{"compound": "wurtzite-type ZnO containing Ga at 8.33% of cation sites and charge-balancing cation vacancies at 4.17% of cation sites", "system": "zero external stress, random alloy modelled by one Zn42Ga4O48 SQS", "method": "r2SCAN+rVV10", "remark": "not checked against measurements", "κ_⊥ (static, perpendicular to c, fixed strain)": 8.69, "static relative permittivity ε_r along c at constant strain": 9.94}
{"compound": "wz-Al0.75Sc0.25N:Zn,Hf with 2.08% Zn and 2.08% Hf as percentages of all cation sites", "system": "zero external stress, random alloy modelled by one Al34Sc12HfZnN48 SQS", "method": "r2SCAN", "κ_⊥ (static, perpendicular to c, fixed strain)": 9.28, "static relative permittivity ε_r along c at constant strain": 12.26}